Calculated properties

## HfNbRh6 in P-6m2
r²SCAN results
reflectivity for light of wavelength 450 nm: 66 %
reflectivity for light of wavelength 550 nm: 61 %
reflectivity for light of wavelength 633 nm: 58 %
reflectivity for light of wavelength 650 nm: 58 %

## Ba2LuWO6 in R-3m
r2SCAN+U results
mn* parallel to the (001) plane: 0.97 m_e
electron m* (∥ c): 0.89 m_e

## Ca7Sb3O2 in I4/mmm
r²SCAN results
remark: metallic, and in good metals electrons carry most of the heat
B/G ratio: 1.68
longitudinal sound velocity: 5.00 km s⁻¹
S-wave velocity VS: 2.88 km s⁻¹
Debye velocity: 3.20 km s⁻¹
T_Debye: 329 K
lower limit of lattice thermal conductivity: 0.72 W/(m·K)

## Sc4AsP2 in Cmcm
r²SCAN results
relative change in magnetic moment per unit volumetric strain, (dM/M)/(dV/V): 0.81
bulk modulus (K): 91.2 GPa